1. La$_2$Pd$_{11}$Ga$_3$Th$_4$O$_{10}$ (Cmcm), element: O, temperature: 1200, vacancies: 2: PET-MAD, by classical dynamics (remark: perhaps an upper limit) log10 of O's tracer diffusion coefficient (or its upper limit) at 1200 K with 2% of its sites empty, in dynamics under a universal potential -6.74 cm²/s